Co<sub>3</sub>GeY<sub>2</sub> [P6<sub>3</sub>/mmc, hexagonal] | PET-OMat-S (machine-learned potential) | elastic stiffness constant C<sub>44</sub> 35.83 GPa | Poisson's ratio from the Hill-averaged bulk and shear moduli 0.320 | polycrystalline longitudinal elastic wave velocity v<sub>l</sub> 4.877 km s⁻¹ | polycrystalline shear wave velocity 2.508 km s⁻¹ | θ<sub>D</sub> from elastic constants 332.9 K
LiLuTe<sub>2</sub> (11-20) [R-3m, rhombohedral], 10.5 Å film | HSE06 | EA 3.41 eV